Simulation summary

Within DFT-LDA, orthorhombic Al₂B₂GaN₅ (space group Imm2) (remark: doubtful) is found to have a directional harmonic mean hole mass ⟨1/mh*⟩⁻¹ of 0.692 m₀.